DFT results

CsTbCdTe₃ [Cmcm] by r2SCAN+rVV10 shifted to the HSE06 gap (remark: 4f levels left out) => calculated onset energy in excess of the band gap E_g 0.15 eV, direct optical absorption onset E_onset at 10 μm⁻¹ 2.91 eV, absorption coefficient at 589 nm from direct transitions 0.00 per μm, maximum theoretical PV efficiency for a 0.5-micrometer-thick absorber (direct absorption only) 14.3 %